DFT results

Crystal  Method  Valence offset (film less substrate) [eV]  Conduction offset (film less substrate) [eV]
Mg₃Sb₂(101̄1)/Li₃As(101̄1) junction  r2SCAN+rVV10 with HSE06 band edges  0.558  -0.00616